| compound | symmetry | system | method | remark | result |
|---|---|---|---|---|---|
| rutile GeO2 | P42/mnm | As on Ge's site next to F on O's site, in its lowest form at each charge | HSE06 | the pair may not be bound; not checked against measurements | lowest principal value of the force dipole tensor at defect charge q = +2, Fermi level at the top of the valence band (positive when it dilates the crystal) 1.0 eV; intermediate principal double-force moment of the defect (elastic dipole, positive = expansive), charge +2, Fermi level at the top of the valence band 1.3 eV; P$_{max}$(q = +2, E$_{F}$ = E$_{VBM}$), largest eigenvalue of the elastic dipole tensor (positive = expansion) 8.3 eV |
| single oxygen atom substituted into the ruthenium lattice 0.3 Å beneath the (10$\bar{1}$1) face | - | O relaxes off the site | rev-vdW-DF2 | metastable, as the impurity lies lower away from the site | height of O relative to the top atomic plane of the clean surface 0.82 angstrom; distance of O from the ideal lattice position 2.28 angstrom; r(O–nearest Ru) 2.00 angstrom; q$_{Bader}$(O) -0.87 e; largest atomic displacement in the host lattice 0.13 angstrom |
| SiFI_ads → SiF_ads + I_ads on silicon-terminated TiSi$_{2}$(111) with the C54 structure | - | - | RPBE//rev-vdW-DF2 | not checked against measurements | ΔE$_{r}$ (each adsorbed species calculated separately) 0.05 eV |
| SiH$_{4}$ on the fluorinated anatase TiO$_{2}$(101) surface, terminal F 5.2 nm⁻², bridging F 5.2 nm⁻² | - | coverage 0.86 per nm², intact | rev-vdW-DF2//r2SCAN+rVV10 | not checked against measurements | adsorption energy (negative if bound) -0.15 eV |